Computed values

Calculations on Pb$_2$TiSnO$_6$ (space group I4/m, No. 87) ((110) plane strained biaxially by -0.5%) with LDA yield a unit-cell edge length a of 5.567 Å, a unit-cell parameter c of 7.973 Å, a ρ of 9.101 g/cm3, an average nearest-neighbor distance of 2.079 Å, a min. O–1NN distance of 1.934 Å and a longest O bond length in the first coordination shell of 2.052 Å.